## Ni7Sn (P-6m2)
DFT-r2SCAN results
density of states N(E) averaged over approximately EF ± 0.2 eV: 1.220 states/eV per atom
spin polarization P close to the Fermi level: -69.75 %
maximum local spin moment: 0.790 μ_B

## Si2Te3 (P-31m)
TM results
density of states N(E) averaged over approximately EF ± 0.2 eV: 0.366 states/eV per atom

## ZrSnSe2Te2 (P-3m1), with the lattice vectors of ZrPtSe2Te2
DFT (LDA) results
density of states N(E) averaged over approximately EF ± 0.2 eV: 0.332 states/eV per atom

## VNi7Ge2 (I4/mmm), under an applied pressure of 2 GPa
TASK results
density of states N(E) averaged over approximately EF ± 0.2 eV: 0.420 states/eV per atom

## hexagonal VSi2
optB88-vdW results
density of states N(E) averaged over approximately EF ± 0.2 eV: 0.571 states/eV per atom

## PdTe5 (Cmmm)
DFT-PBEsol results
remark: doubtful
density of states N(E) averaged over approximately EF ± 0.2 eV: 0.368 states/eV per atom

## LaCu5 (F-43m), on the lattice of LaAg5
BEEF-vdW results
density of states N(E) averaged over approximately EF ± 0.2 eV: 0.795 states/eV per atom

## Ti2Cu3 (I4/mmm), (001) in-plane biaxial strain of +1%, no out-of-plane cell relaxation
DFT-HSE06 results
density of states N(E) averaged over approximately EF ± 0.2 eV: 0.414 states/eV per atom
spin polarization P close to the Fermi level: -8.79 %

## TiMoPt4Ag2 (P-4m2)
r2SCAN+rVV10 results
density of states N(E) averaged over approximately EF ± 0.2 eV: 0.486 states/eV per atom
spin polarization P close to the Fermi level: 65.14 %
maximum local spin moment: 2.475 μ_B

## PdPtSi2 (P4mm), +1% strain along [100], no Poisson relaxation
DFT (LDA) results
density of states N(E) averaged over approximately EF ± 0.2 eV: 0.209 states/eV per atom
mean Fermi speed: 7.123 10⁵ m/s

## RhCoNi2Cu2 (Cm)
DFT-PBEsol results
density of states N(E) averaged over approximately EF ± 0.2 eV: 1.096 states/eV per atom
spin polarization P close to the Fermi level: -47.02 %
maximum local spin moment: 1.697 μ_B

## AlB4NP4 (R3m), under an applied pressure of 10 GPa
GFN1-xTB (tight binding) results
density of states N(E) averaged over approximately EF ± 0.2 eV: 0.334 states/eV per atom

## Zn4HgSeTe4 (I4mm)
DFT-r2SCAN results
density of states N(E) averaged over approximately EF ± 0.2 eV: 0.235 states/eV per atom

## MnZr3O (Cmcm)
DFT-HSE06 results
density of states N(E) averaged over approximately EF ± 0.2 eV: 0.333 states/eV per atom

## Sc2SiSe (R-3m)
MS-PBEl results
density of states N(E) averaged over approximately EF ± 0.2 eV: 0.196 states/eV per atom
mean Fermi speed: 5.463 10⁵ m/s

## Cu5PdNi2 (I4/mmm)
DFT-PBEsol results
density of states N(E) averaged over approximately EF ± 0.2 eV: 0.713 states/eV per atom
Hill-averaged shear modulus GH: 66.15 GPa
Young's modulus E in the Hill approximation: 177.6 GPa
C11: 239.2 GPa
C12: 157.9 GPa
C13: 167.4 GPa

## TiNb2Mo3 (Cmmm), biaxial ε∥ = +0.75%, (010) plane
AM05 results
density of states N(E) averaged over approximately EF ± 0.2 eV: 1.067 states/eV per atom

## SrCu2GeO4 (I-42m)
DFT-PBEsol results
density of states N(E) averaged over approximately EF ± 0.2 eV: 0.173 states/eV per atom

## Pd5Cu3 (P4/mmm), +1.5% shear deformation between [100] and [001]
OFR2 results
density of states N(E) averaged over approximately EF ± 0.2 eV: 1.103 states/eV per atom

## VZrS2Se2 (P-3m1)
LDA (VWN) results
remark: doubtful: the average over energy may be far from the value at the Fermi level itself, and can even change the other way
density of states N(E) averaged over approximately EF ± 0.2 eV: 0.381 states/eV per atom
spin polarization P close to the Fermi level: 32.38 %

## TaW6Co (P4/mmm)
HSE12s results
density of states N(E) averaged over approximately EF ± 0.2 eV: 0.365 states/eV per atom
spin polarization P close to the Fermi level: 13.89 %
maximum local spin moment: 2.173 μ_B

## Ca2Ir3Si (R-3m)
rSCAN results
density of states N(E) averaged over approximately EF ± 0.2 eV: 0.563 states/eV per atom

## KRhCl6 (R-3)
r2SCAN+SOC results
remark: doubtful: a missing or small moment may come from starting with too little spin, or none
density of states N(E) averaged over approximately EF ± 0.2 eV: 0.978 states/eV per atom

## Hf4CN (Cmmm)
DFT-HSE06 results
density of states N(E) averaged over approximately EF ± 0.2 eV: 0.307 states/eV per atom

## TiPSe (Immm)
vdW-DF2 results
density of states N(E) averaged over approximately EF ± 0.2 eV: 0.158 states/eV per atom

## WCoCu (I4mm), with the lattice vectors of WRuCu
vdW-DF-cx results
density of states N(E) averaged over approximately EF ± 0.2 eV: 0.766 states/eV per atom
mean Fermi speed: 1.521 10⁵ m/s

## Cr2N (I41/amd)
WC results
density of states N(E) averaged over approximately EF ± 0.2 eV: 0.992 states/eV per atom

## layered perovskite Sr2MoO4 (I4/mmm), +2.4% shear deformation between [110] and [001]
DFT-PBEsol results
density of states N(E) averaged over approximately EF ± 0.2 eV: 0.359 states/eV per atom
strain energy per atom: 1.513 meV/atom
stress in shear: 1.459 GPa

## RuSi2 (P4/mmm)
WC results
density of states N(E) averaged over approximately EF ± 0.2 eV: 0.284 states/eV per atom
mean Fermi speed: 4.381 10⁵ m/s

## WNiP (P-62m)
DFT-r2SCAN results
density of states N(E) averaged over approximately EF ± 0.2 eV: 0.673 states/eV per atom

## TaTi2S2Se4 (Cm), -1.5% biaxial strain in the (001) plane, other dimensions held
HSEsol results
density of states N(E) averaged over approximately EF ± 0.2 eV: 0.317 states/eV per atom

## Sc3PtGa5 (P-62m)
AM05 results
density of states N(E) averaged over approximately EF ± 0.2 eV: 0.254 states/eV per atom